| Formula | System | Theory | Remark | Bond dissociation enthalpy at 298 K [kJ/mol] |
|---|---|---|---|---|
| gas-phase reaction SnHBr3 → SnHBr2 + Br | - | CCSD(T)//PBE0-D3(BJ) | - | 308.7 |
| gas-phase reaction Ni(acnac)2 → Ni(acnac) + acnac | acnac: 4-methylamino-3-penten-2-onato | ωB97M(2)//PBE0-D3(BJ) | not checked against measurements; a ground state's spin is unsure | 332.3 |
| gas-phase reaction NiMe2(tmeda) → NiMe2 + tmeda | tmeda: tetramethylethylenediamine | r2SCAN-D4//PBE0-D3(BJ) | not checked against measurements; a ground state's spin is unsure | 202.6 |
| gas-phase reaction TaF4(SMe) → TaF4 + SMe | - | ωB97M(2)//PBE0-D3(BJ) | not checked against measurements | 317.7 |